{"compound": "O₆Ti₂V", "space_group": "Pnnm", "system": "(100)-oriented surface, film thickness 9.3 Å", "method": "r²SCAN", "maximum site-projected spin moment [Bohr magnetons]": 1.349}
{"compound": "AgAsNi₂O₆", "space_group": "R3", "method": "r²SCAN", "maximum site-projected spin moment [Bohr magnetons]": 1.628}
{"compound": "Li₂S₃U", "space_group": "C2/m", "method": "r²SCAN", "maximum site-projected spin moment [Bohr magnetons]": 2.073}
{"compound": "CsS₂Tm", "space_group": "R3̄m", "system": "(112̄0)-oriented surface, film thickness 4.0 Å", "method": "HSE", "maximum site-projected spin moment [Bohr magnetons]": 1.959}